First-principles data

[r2SCAN+rVV10] Cd5Se4S (R3m): formation energy from the elements = -0.73 eV atom⁻¹
[DFT-r2SCAN] HoGa (Pm-3m): formation energy from the elements = -0.65 eV atom⁻¹